DFT results

At the HSE06 on r2SCAN geometries level, Be_Si at the Si core of the Lomer edge dislocation in SiC [F-43m, cubic] (Burgers vector 1/2⟨110⟩, line along ⟨110⟩, glide plane (001), core structure: 5/7 ring, one defect per 12.3 Å of line) (remark: not checked against measurements; the crystal between the cell's cores is strongly sheared) shows a stable q (core site, E<sub>F</sub> − E<sub>V</sub> = E<sub>g</sub>/2) of 0.00 e, a most stable charge state in the bulk with the Fermi level at mid-gap of -1 e, a core-site defect level (0/-1) above bulk E<sub>v</sub> of 1.26 eV, a core-site defect level (-1/-2) above bulk E<sub>v</sub> of 1.87 eV, a (0/-1) transition level above the bulk valence band maximum for the defect in bulk material of 0.25 eV and a (-1/-2) transition level above the bulk valence band maximum for the defect in bulk material of 1.24 eV.
According to HSE06 on r2SCAN geometries, S on P's site at the Ga core of the 30° Shockley partial in GaP [F-43m] (Burgers vector 1/6⟨112⟩, line along ⟨110⟩, glide plane (111), core structure: glide set, with its core atoms paired along the line, one defect per 15.4 Å of line) (remark: not checked against measurements) has a stable q (core site, E<sub>F</sub> − E<sub>V</sub> = E<sub>g</sub>/2) of 1 e and a most stable charge state in the bulk with the Fermi level at mid-gap of 1 e.
At the HSE06 on r2SCAN geometries level, substitutional Si on the Ga site at the As-core undissociated 60° dislocation in GaAs [F-43m, cubic] (Burgers vector 1/2⟨110⟩, line along ⟨110⟩, glide plane (111), core structure: glide set, with a 5/7 ring and a single period, one defect per 16.0 Å of line) (remark: not checked against measurements) shows a stable q (core site, E<sub>F</sub> − E<sub>V</sub> = E<sub>g</sub>/2) of 1 e and a most stable charge state in the bulk with the Fermi level at mid-gap of 1 e.
At the DD-PBE0 on r2SCAN geometries level, an extra Ge atom in phosphosilicate glass with one P to eight Si (Fermi level at mid-gap) (remark: not checked against measurements; the glass is a bond-switching model; no lower charge was tried) shows a charge state with the lowest formation energy of 2 e.
At the HSE06 on r2SCAN geometries level, substitutional O on the P site at the In-core undissociated 60° dislocation in InP [F-43m, cubic] (Burgers vector 1/2⟨110⟩, line along ⟨110⟩, glide plane (111), core structure: glide set, with a 5/7 ring and a single period, one defect per 16.7 Å of line) (remark: not checked against measurements) shows a stable q (core site, E<sub>F</sub> − E<sub>V</sub> = E<sub>g</sub>/2) of 1 e, a most stable charge state in the bulk with the Fermi level at mid-gap of 1 e and a (+1/0) transition level above the bulk valence band maximum for the defect in bulk material of 1.14 eV.
At the HSE06 on r2SCAN geometries level, Ag_i at the core of the undissociated screw dislocation in CdTe [F-43m, cubic] (Burgers vector 1/2⟨110⟩, line along ⟨110⟩, core structure: shuffle set, in the middle of a six-membered ring, one defect per 18.5 Å of line) (remark: not checked against measurements) shows a stable q (core site, E<sub>F</sub> − E<sub>V</sub> = E<sub>g</sub>/2) of 1 e, a most stable charge state in the bulk with the Fermi level at mid-gap of 1 e and a core-site defect level (+3/+1) above bulk E<sub>v</sub> of 0.37 eV.
At the HSE06 on r2SCAN geometries level, Sb-core 90° Shockley partial with Sb on the Al site, in AlSb [F-43m, cubic] (Burgers vector 1/6⟨112⟩, line along ⟨110⟩, glide plane (111), core structure: glide set, with the double-period reconstruction, one defect per 17.5 Å of line) (remark: not checked against measurements) shows a stable q (core site, E<sub>F</sub> − E<sub>V</sub> = E<sub>g</sub>/2) of -2 e, a most stable charge state in the bulk with the Fermi level at mid-gap of 1 e, a (+2/+1) transition level above the bulk valence band maximum for the defect in bulk material of 0.52 eV, a (+1/0) transition level above the bulk valence band maximum for the defect in bulk material of 0.91 eV and a (0/-2) transition level above the bulk valence band maximum for the defect in bulk material of 1.73 eV.
According to r²SCAN, Ir_i in amorphous Y<sub>2</sub>Si<sub>2</sub>O<sub>7</sub> (Fermi level at mid-gap) (remark: not checked against measurements; a learned potential made the glass) has a charge state with the lowest formation energy of 1 e.
At the r2SCAN+rVV10 on r2SCAN geometries level, an extra Ba atom in amorphous La2O3 (Fermi level at mid-gap) (remark: not checked against measurements; a learned potential made the glass) shows a charge state with the lowest formation energy of 2 e.
According to r2SCAN+rVV10 on r2SCAN geometries, Y_i in amorphous AlN (Fermi level at mid-gap) (remark: not checked against measurements; a learned potential made the glass) has a charge state with the lowest formation energy of 1 e.
According to r²SCAN, Al_i in amorphous GeS<sub>2</sub> (Fermi level at mid-gap) (remark: not checked against measurements; a learned potential made the glass; the cell was lower at charge 0, which isn't counted; the guest binds to a flaw of the glass in some cells) has a charge state with the lowest formation energy of 1 e.
According to DD-PBE0 on r2SCAN geometries, Na_i in amorphous HfO<sub>2</sub> (Fermi level at mid-gap) (remark: not checked against measurements; a learned potential made the glass) has a charge state with the lowest formation energy of 1 e.
According to r2SCAN+rVV10 on r2SCAN geometries, Li_i in amorphous HfO<sub>2</sub> (Fermi level at mid-gap) (remark: not checked against measurements; a learned potential made the glass) has a charge state with the lowest formation energy of 1 e.
At the PBEsol on r2SCAN geometries level, Ga_i in amorphous HfO<sub>2</sub> (Fermi level at mid-gap) (remark: not checked against measurements; a learned potential made the glass) shows a charge state with the lowest formation energy of 3 e.
According to DD-PBE0 on r2SCAN geometries, an extra Mo atom in amorphous Al3O3N (Fermi level at mid-gap) (remark: not checked against measurements; a learned potential made the glass; a higher charge may be more stable) has a charge state with the lowest formation energy of 2 e.